DFT results

crystal	symmetry	method	lowest Γ-point optical phonon frequency (r2SCAN, negative if imaginary) [1/cm]	highest Γ-point phonon frequency without LO-TO splitting (r2SCAN) [1/cm]	lowest cell-doubling phonon frequency (r2SCAN, negative if imaginary) [1/cm]	r2SCAN most negative phonon frequency (0 if no imaginary modes) [1/cm]	maximum phonon energy ħω_max (r²SCAN) [1/cm]	r²SCAN mean phonon frequency [1/cm]
LaMg3Ir	Pnma	r²SCAN+rVV10, harmonic	42	307	27	0	313	165
rhombohedral La₇Ag₈IrO₁₆	R3̄m	r²SCAN, harmonic	6	614	15	0	614	248
Ba3BiN	P63/mmc	r²SCAN, harmonic	31	441	10	0	441	117
hexagonal Sr₃GaN₃	P6₃/m	r²SCAN, harmonic	104	593	56	0	615	257